DFT results

## a-Al₂O₃ slab with 7.2 surface OH per nm², methylsilane adsorbed, A = 1.11 nm² per cell
r2SCAN+rVV10 results
remark: includes a surface proton's move; one patch of a glass that a learned potential made; the slab has a lower form
minimum Si(molecule)–O(surface) distance: 2.99 Å
total Bader charge of the adsorbed molecule: 0.00 e